Simulation summary

crystal & case & theory & remark & result \\
\hline
borophosphosilicate glass with three B and two P to 14 Si (modelled as Si28B6P4O75) & reaction B-O + NH3 → B-NH2 + H-O of one molecule with one B-O bond, at one 1.38 Å bond picked for a low transition state, with the attacked B bonded to 3 O, and the leaving O to 1 B and 1 P at an angle of 140° to the bond & PBE0-D3(BJ) on r2SCAN+rVV10 geometries & the same calculation in r2SCAN+rVV10 missed its lab check on reaction energies; the glass is a bond-switching model; other bonds change too & reaction energy relative to the gas-phase molecule and the pristine glass (negative = exothermic) -0.08 eV \\
substrate-free HfO2 film 7 cation layers thick, cut parallel to the (100) plane of the antipolar Pbca crystal & indexing cell: 10.0 × 5.2 × 5.0 Å, adsorbates: none & r2SCAN+rVV10 & not checked against measurements & surface stress component parallel to the 5.04 Å lattice vector (positive = tensile) 0.98 N/m; τ_⊥ (surface stress normal to the 5.04 Å cell edge, tension positive) 1.55 N/m; magnitude of the shear component of the surface stress along the 5.04 Å axis 2.43 N/m \\